MnAl<sub>2</sub> (P4/mmm) by r2SCAN => formation energy per atom -0.16 eV atom⁻¹
Cs<sub>2</sub>RbTl<sub>2</sub>Br<sub>7</sub> (I4/mmm) by r2SCAN+rVV10 => T<sub>vis</sub> of a 10 nm film 84 %, width of the photon-energy range with hyperbolic dispersion 0.41 eV, ⟨ε<sub>2</sub>^inter⟩ (800–2500 nm) 1.3
Sc<sub>3</sub>TeCl<sub>7</sub> (P3m1) by r2SCAN+rVV10 => average volume per atom 27.6 A^3/atom
GdYPt<sub>4</sub>Sn<sub>2</sub> (P-6m2) by r2SCAN => formation energy per atom -1.06 eV atom⁻¹
Mg<sub>14</sub>HfAl (Amm2) by r2SCAN => V<sub>zz</sub>(Hf) 4.65 ×10²¹ V/m², quadrupole asymmetry parameter for hafnium 0.50, size of the Hf NMR quadrupolar coupling C<sub>Q</sub> 379 MHz, highest nuclear quadrupole resonance frequency of hafnium 79.1 MHz, V<sub>zz</sub>(Al) -2.87 ×10²¹ V/m², quadrupole asymmetry parameter for aluminum 0.06
BaCaPBr (R3m) by r2SCAN+rVV10 => size of the Br NMR quadrupolar coupling C<sub>Q</sub> 15.4 MHz, highest nuclear quadrupole resonance frequency of bromine 7.69 MHz
FeIr<sub>4</sub>Zn<sub>2</sub>Sn (P4/mmm) by r2SCAN => total magnetic moment per atom 0.55 μ_B/atom
La<sub>2</sub>MgRh<sub>4</sub>Si<sub>3</sub> (P-4m2) by r2SCAN => average volume per atom 18.0 A^3/atom